- Sb2SeTe2, sheet, +0.5% biaxial strain in its plane: PET-OMat-S (machine-learned potential) energy relative to the unstrained cell 0.340 meV/atom, mean in-plane stress, positive in tension 0.341 N/m
- InGaAl4N6 (space group Cm), uniaxial [010] strain of -1.5%: SevenNet-l3i5 (machine-learned potential) energy relative to the unstrained cell 2.141 meV/atom, uniaxial stress, positive in tension -3.963 GPa
- ZrO2 (space group P42/nmc), uniaxial [001] strain of +2%: rigid-ion Morse (force field) (remark: doubtful) energy relative to the unstrained cell 8.520 meV/atom, uniaxial stress, positive in tension 12.31 GPa
- Pb2TeS (space group R-3m), +2% uniaxial strain along [11-20]: PBE energy relative to the unstrained cell 2.031 meV/atom, uniaxial stress, positive in tension 1.037 GPa
- ZrNb4C2N3 (space group R3m), biaxial ε_∥ = -0.8%, (0001) plane: PET-MAD-S 1.6 (machine-learned potential) energy relative to the unstrained cell 1.685 meV/atom, mean in-plane stress, positive in tension -2.770 GPa
- ordered InP0.5As0.5 (space group I-42d), uniaxially strained by +1.5% along [001], zero transverse strain: PET-MAD-S 1.6 (machine-learned potential) energy relative to the unstrained cell 1.760 meV/atom, uniaxial stress, positive in tension 1.302 GPa
- ordered GaAs0.75Sb0.25 (space group R3m), biaxial ε_∥ = -2.4%, (0001) plane: PBEsol energy relative to the unstrained cell 13.53 meV/atom, mean in-plane stress, positive in tension -3.770 GPa
- Mg2AgSn2 (space group I41/amd), biaxial ε_∥ = +0.75%, (100) plane: SevenNet-l3i5 (machine-learned potential) energy relative to the unstrained cell 0.409 meV/atom, mean in-plane stress, positive in tension 0.364 GPa
- TiZr2Al (space group R-3m), uniaxial [11-20] strain of +1.6%: SevenNet-0 (machine-learned potential) energy relative to the unstrained cell -0.114 meV/atom, uniaxial stress, positive in tension -0.111 GPa
- In3PAs2 (space group P3m1), uniaxial [0001] strain of +2%: LDA energy relative to the unstrained cell 3.291 meV/atom, uniaxial stress, positive in tension 1.985 GPa
- cubic ThO2, biaxial ε_∥ = -2%, (001) plane: PBEsol+D3(BJ)-ATM energy relative to the unstrained cell 15.15 meV/atom, mean in-plane stress, positive in tension -8.752 GPa
- Sr4PtO6 (space group R-3c), uniaxial [1-100] strain of -2%: PBEsol energy relative to the unstrained cell 2.403 meV/atom, uniaxial stress, positive in tension -2.507 GPa